Task: estimate the PBEsol+U result for neodymium iron scandium oxide (Nd₂FeScO₆) (P4/mmm) (fixed La₂FeScO₆ cell).
Answer: D(E) averaged from about 0.2 eV below to about 0.2 eV above EF 0.549 states/eV per atom and spin polarization near the Fermi level -32.79 %

Q: What does PBE+SOC give for intermetallic Ti₂PdAu (Pmm2) (uniaxial [001] strain of +1.5%)?
A: The D(E) averaged from about 0.2 eV below to about 0.2 eV above EF is 1.142 states/eV per atom and the average Fermi velocity is 2.571 10⁵ m/s.